DFT results

tetragonal GdSc$_4$Fe$_5$ [P4/m] by r2SCAN => net spin moment 0.04 μ_B/atom
Ag2CdSiS4 [Pmn21] by r²SCAN+rVV10 => net spin moment 0.00 μ_B/atom
orthorhombic Fe$_5$Si$_3$ [Cmmm] by r2SCAN => net spin moment 0.00 μ_B/atom; vs experiment: Fe5Si3 (D8_8 (Mn5Si3 type), P63/mcm): saturation moment per atom 0.606 μB (0 K)
monoclinic Sc$_4$Ni$_2$In$_3$Si [P2/m] by r2SCAN (remark: the magnetic order is undecided) => net spin moment 0.02 μ_B/atom
AgCuSF6 [P1] by r²SCAN+rVV10 => net spin moment 0.03 μ_B/atom
monoclinic Ca$_2$Fe$_2$TaN$_5$ [C2] by HSE06 => net spin moment 0.00 μ_B/atom
Ga3WN5 [R3m] by r2SCAN => net spin moment 0.00 μ_B/atom
tetragonal Na$_2$Rh$_2$Ga$_2$B [I4/mmm] by r2SCAN => net spin moment 0.00 μ_B/atom
monoclinic Hf$_4$Zr$_3$N [Pm] by r2SCAN => net spin moment 0.00 μ_B/atom
tetragonal Cd$_3$SnP$_2$S$_2$ [I$\bar{4}$2d] by r²SCAN+rVV10 => net spin moment 0.00 μ_B/atom
triclinic BaCo$_2$GeO$_6$ [P$\bar{1}$] by r²SCAN+U => net spin moment 0.00 μ_B/atom
hexagonal ScNi$_2$Al$_2$Si [P6/mmm] by r2SCAN (remark: the magnetic order is undecided) => net spin moment 0.02 μ_B/atom
CaFe2ScN3 [Pmmm] by r2SCAN => net spin moment 0.00 μ_B/atom
hexagonal Nd$_3$TiSb$_5$ [P6$_3$/mcm] by r²SCAN+rVV10 (remark: 4f moments left out) => net spin moment 0.00 μ_B/atom
rhombohedral ScZrFe$_3$Ru [R3m] by PBEsol => net spin moment 0.78 μ_B/atom
orthorhombic Sr$_2$V$_2$O$_5$ [Ama2] by r²SCAN+U (remark: the magnetic order is undecided) => net spin moment 0.22 μ_B/atom
tetragonal BaMnNi$_2$AlAs$_2$ [I4/mmm] by r2SCAN => net spin moment 0.00 μ_B/atom
monoclinic NbFeNiAs [P2$_1$] by r²SCAN+rVV10 => net spin moment 0.00 μ_B/atom
monoclinic MoTcO$_5$ [C2/c] by r2SCAN => net spin moment 0.00 μ_B/atom
trigonal LaNb$_3$Te$_3$O$_{18}$ [P$\bar{3}$m1] by PBEsol => net spin moment 0.00 μ_B/atom
Ba2Mn2NiZn4Ge3As2 [I4/mmm] by r2SCAN => net spin moment 0.00 μ_B/atom
orthorhombic La$_3$RuPb [Pnma] by r2SCAN => net spin moment 0.00 μ_B/atom
triclinic Mn$_3$S$_4$ [P$\bar{1}$] by r²SCAN+rVV10 => net spin moment 0.00 μ_B/atom
MnVF4 [Cmmm] by r²SCAN+U => net spin moment 0.33 μ_B/atom